1. orthorhombic PdCuIr2 in F222: r2SCAN ρ 16.79 g/cm^3, average nearest-neighbor distance 2.680 Å, average nearest-neighbor distance around Cu (CN = 12) 2.686 Å, average nearest-neighbor distance around Pd (CN = 12) 2.686 Å
2. Fe16IrAu in C2/m: PBEsol ρ 10.17 g/cm^3, average nearest-neighbor distance 2.403 Å, lattice constant a 9.018 Å, b-axis lattice constant 8.580 Å, lattice parameter c 5.703 Å, conventional-cell β 108.3 degrees
3. monoclinic In5Zn2Hf4 in P2/m: r2SCAN ρ 10.52 g/cm^3, average nearest-neighbor distance 2.799 Å, lattice constant a 7.495 Å, b-axis lattice constant 3.148 Å, lattice parameter c 9.526 Å, conventional-cell β 94.81 degrees
4. MoWRh4 in P-1: r2SCAN ρ 13.46 g/cm^3, average nearest-neighbor distance 2.691 Å, lattice constant a 5.163 Å, b-axis lattice constant 5.163 Å, lattice parameter c 7.230 Å, average nearest-neighbor distance around Mo (CN = 12) 2.718 Å
5. hexagonal Ta3Zr3SiGe2 in P-6: r2SCAN ρ 9.981 g/cm^3, average nearest-neighbor distance 2.704 Å, lattice constant a 7.094 Å, lattice parameter c 3.779 Å, average nearest-neighbor distance around Si (CN = 9) 2.787 Å, average nearest-neighbor distance around Ge (CN = 9) 2.764 Å
6. HfBC in P-6m2: r2SCAN ρ 11.91 g/cm^3, average nearest-neighbor distance 1.972 Å, average nearest-neighbor distance around B (CN = 3) 1.689 Å, average nearest-neighbor distance around C (CN = 3) 1.689 Å
7. tetragonal Ga3AlLi4Se8 in I-4m2: HSE06 ρ 4.033 g/cm^3, average nearest-neighbor distance 2.444 Å, lattice constant a 7.812 Å, lattice parameter c 12.09 Å, average nearest-neighbor distance around Ga (CN = 4) 2.430 Å, average nearest-neighbor distance around Al (CN = 4) 2.408 Å
8. rhombohedral Ca7SrN4H4 in R3m: r2SCAN ρ 2.697 g/cm^3, average nearest-neighbor distance 2.465 Å, lattice constant a 7.213 Å, lattice parameter c 17.56 Å, average nearest-neighbor distance around Sr (CN = 6) 2.601 Å, average nearest-neighbor distance around Ca (CN = 6) 2.544 Å